First-principles data

NiCuAs2 [P-3m1] by DFT (r2SCAN) => avg. Bader vol. (Ni) 11.0 Å3, avg. Bader vol. (Cu) 12.0 Å3, avg. Bader vol. (As) 18.6 Å3